Simulation summary

Task: estimate the r²SCAN+rVV10 result for NbMoCr3C2 [Cm].
Answer: formation enthalpy -0.07 eV per atom

Task: estimate the PET-MAD-S 1.6 (machine-learned potential) result for Cd3Hg2Se2Te3 [Cm].
Answer: formation enthalpy -0.47 eV per atom

Q: What does PET-OMat-S (machine-learned potential) give for WNi2 [Immm]?
A: The formation enthalpy is -0.08 eV per atom.

Task: estimate the MACE-MPA-0 (machine-learned potential) result for ordered IrRhZnAl0.25In0.75 [P-43m].
Answer: formation enthalpy -0.34 eV per atom

Task: estimate the DFT-r2SCAN result for Si5C3 [P3m1].
Answer: formation enthalpy 0.09 eV per atom

Task: estimate the DFT-r2SCAN result for Sc5ZrIn4 [P4/mmm].
Answer: formation enthalpy -0.45 eV per atom

Q: What does DFT-PBEsol give for Sc6Ru5Co [Immm]?
A: The formation enthalpy is -0.48 eV per atom.

Q: What does r²SCAN+rVV10 give for MnFe2Pt8 [C2/m] (remark: doubtful: it includes the strain energy of another functional's geometry)?
A: The formation enthalpy is -0.33 eV per atom.